{"compound": "TaNbN2", "space_group": "Imm2", "system": "-1.5% biaxial strain in the (001) plane", "method": "DFT-PBEsol", "mean atomic volume [Å3/atom]": 10}
{"compound": "PtNi3Al4", "space_group": "P4/mmm", "system": "-1.5% axial strain in the [110] direction", "method": "DFT-PBEsol", "theoretical electronic band gap [eV]": 0.0}
{"compound": "stannic fluoride", "space_group": "I4/mmm", "method": "PBE+D3(BJ)", "lattice parameter a [Å]": 4.141, "lattice parameter c [Å]": 8.052, "density [g/cm^3]": 4.684, "average distance from each atom to its closest neighbor [Å]": 1.974, "experimental value": "a = 4.048, c = 7.93 Å (SnF4 type), density = 4.78 g/cm³ (292 K)"}
{"compound": "Sc2InAlO6", "space_group": "P-6m2", "method": "SCAN", "theoretical direct band gap [eV]": 3.245}